We ran revPBE on NiPd in No. 164 (-2% biaxial strain in the (0001) plane) and found that its net magnetic moment μ is 0.48 μ_B/atom.

We ran RPBE on a sheet of Sc₂Sb₂SeS₃Te₂ (remark: doubtful) and found that its ionization energy is 5.99 eV.

We ran revPBE on cubic HfPbO₃ in No. 221 (remark: doubtful) and found that its directional harmonic mean hole mass ⟨1/mh*⟩⁻¹ is 1.699 m_e.

We ran RPBE on SnZnS2 in P4/mmm and found that its calculated E_gap is 0.00 eV.

We ran PET-MAD-S 1.6+D3(BJ) (machine-learned potential) on ordered Sc₀.₅Al₀.₅N in No. 122 and found that its ΔEf is -1.74 eV/atom.

When B4N3As in P-6m2 is calculated with PET-OMat-S+D3(BJ) (machine-learned potential), the V/N is 11.7 Å3/atom.

We ran PBEsol on ordered Ti₀.₅Zr₀.₅Mo₂ in No. 216 (at 10 GPa) and found that its cell parameter a is 7.327 Å, its calculated density is 8.828 g/cm^3, its ⟨dNN⟩ is 2.738 Å and its avg. NN distance at the Ti site (16 neighbors) is 3.071 Å.

When RhCoLi₂O₄ in No. 12 (-1.5% biaxial strain in the (100) plane, other dimensions held) is calculated with PBE, the E_strain is 5.440 meV per atom and the mean biaxial stress (tension positive) is -6.372 GPa.